Task: estimate the PBEsol on HSE06 geometries result for S on O's site in MgO in Fm-3m (charge +1, spin 1/2, about D2h symmetry).
Answer: total spin population on the Mg atoms 0.03 electrons, total spin population on the O atoms 0.62 electrons and total spin population on the S atoms 0.34 electrons